compound, space group, system, theory, mean atomic volume [Å³/atom]
BiLuO3, "R-3, no. 148", under 2 GPa pressure, optB88-vdW, 15.2